First-principles data

compound	space group	system	method	remark	result
α-cristobalite SiO2(101) with 4.9 single silanols per nm²	-	band of the torsion of OH bonded to Si (one mode per cell) at the reacting site before the step Hf-O-H* + InMe3 → Hf-O-InMe2* + CH4 (earlier: HfCl4 binds at O-H and loses Cl as HCl, then H2O replaces the grafted group's Cl with OH, releasing HCl (three times)), 1.6 nm² cell	r2SCAN+rVV10	such values missed their lab check in r2SCAN+rVV10	wave number (harmonic) 813 cm⁻¹
monoclinic hafnia	P21/c	tungsten incorporated on the hafnium sublattice complexed with an interstitial hydrogen atom (W_Hf–H_i), charge 0, C1 symmetry, local vibrational mode: the 3rd highest of 3, a bend or wag of H across its bond to W	PBEsol at r2SCAN's lattice	-	wave number within the harmonic approximation 1011 cm⁻¹
bare ruthenium (0001) substrate	-	band of the rock of CH2 bonded to C and three Ru (one mode per cell) at the reacting site after the step ZnEt2 → ZnEt* + Et*, simulation cell of 1.0 nm²	GGA-PBEsol	such values missed their lab check in r2SCAN+rVV10; the product may have lower forms	wave number (harmonic) 585 cm⁻¹
bare Mo(110)	-	band of the in-plane vibration of H bonded to three Mo (mixed with the up-and-down vibration of H bonded to three Mo; the lower in wavenumber of 2 such; one mode per cell) at the reacting site before the step NMe2* + H* → HNMe2 (earlier: HNMe2 dissociates at a bond to H), 1.1 nm² cell	rev-vdW-DF2	such values missed their lab check in r2SCAN+rVV10	wave number (harmonic) 753 cm⁻¹
(0001)-oriented α-Al2O3 with a hydroxylated surface (15.3 bridging OH sites/nm²)	-	band of the O-H stretch of weakly hydrogen-bonded OH bonded to two Al (the higher in wavenumber of 2 such; one mode per cell) at the reacting site before the step O-SiMe3* + AlMe3 → O-AlMe2* + SiMe4 (earlier: SiMe3(NMe2) binds at O-H and loses NMe2 as HNMe2), simulation cell of 1.4 nm²	rev-vdW-DF2	such values missed their lab check in r2SCAN+rVV10	wave number (harmonic) 3753 cm⁻¹
Ir(111) surface with a (2×2) overlayer of O in fcc hollows at 0.25 ML coverage	-	band of the bend of CH bonded to two C and Ir (mixed with the C-C stretch of CH bonded to two C and Ir; the 4th highest in wavenumber of 6 such; one mode per cell) at the reacting site after the step RuCp2 → Ru(C5H5)* + C5H5*, simulation cell of 1.0 nm²	rev-vdW-DF2	such values missed their lab check in r2SCAN+rVV10; the product may have lower forms	wave number (harmonic) 1053 cm⁻¹
amorphous InGaZnO4 with a surface OH density of 6.9 nm⁻²	-	band of the bend of OH bonded to two Zn (mixed with the Mo-O stretch of O bonded to Ga and Mo; the 2nd highest in wavenumber of 3 such; one mode per cell) at the reacting site before the step O-MoO2Cl* + H2O → O-MoO2(OH)* + HCl (earlier: MoO2Cl2 binds at O-H and loses Cl as HCl), simulation cell of 1.2 nm²	r2SCAN+rVV10	such values missed their lab check in r2SCAN+rVV10; one small patch, and a learned potential made the glass	wave number (harmonic) 819 cm⁻¹; harmonic band position after H → D exchange 616 cm⁻¹
β-Si3N4(0001) with 6.0 NH2/nm² and 6.0 NH/nm²	-	band of the symmetric Mo-F stretch of F bonded to Mo (mixed with the motion of the slab's own bonds; one mode per cell) at the reacting site after the step N-H* + MoF6 → N-MoF5* + HF, simulation cell of 1.5 nm²	GGA-PBEsol	such values missed their lab check in r2SCAN+rVV10; other bonds also changed, which the equation doesn't show; the product may have lower forms; less sure, as it couples to atoms that were held	wave number (harmonic) 638 cm⁻¹